DFT results

According to r2SCAN, ScTiCo$_2$Si$_2$ [P2$_1$/c] has a shear elastic modulus of 90 GPa and a Young's modulus E of 224 GPa.